Computed values

Crystal & Symmetry & Case & Functional & max. power factor/τ (T = 300 K) [×10¹⁰ W/(m K² s)] & max. power factor/τ (T = 600 K) [×10¹⁰ W/(m K² s)] & max. power factor/τ (T = 900 K) [×10¹⁰ W/(m K² s)] \\
\hline
Lu2Si2O7 & C2/m & electrons & HSE06+SOC & 2.9 & 7.9 & 14 \\